a-SiO2 (4.1 OH/nm²), methoxo(methyl)bis(methylcyclopentadienyl)hafnium adsorbed on a full inhibitor layer of trimethoxy(propyl)silane (bound by Si(nPr)(OMe)3 + H* → SiC5H13O2* + CH4O; 2.8 per nm²), less one molecule per cell,, 1.45 nm² surface unit cell, gas-phase pressure of 10 Pa by transition-state theory on rev-vdW-DF2//r²SCAN+rVV10 (remark: not checked against measurements; one patch of a glass that a learned potential made; the slab has a lower form; with estimated vibrations) => log10 of the equilibrium fractional coverage by the intact molecule, ignoring reactions (250 °C) -8.3
bare Ru(0001) surface, (cyclopentadienyl)tris(dimethylamido)hafnium adsorbed on a full inhibitor layer of bis(dimethylamino)dimethylsilane (bound by SiMe2(NMe2)2 → SiC6H17N2* + ½ H2; 1.9 per nm²), 1.57 nm² surface unit cell, gas-phase pressure of 10 Pa by transition-state theory on r²SCAN+rVV10 (remark: not checked against measurements; with estimated vibrations) => log10 of the equilibrium fractional coverage by the intact molecule, ignoring reactions (250 °C) -8.5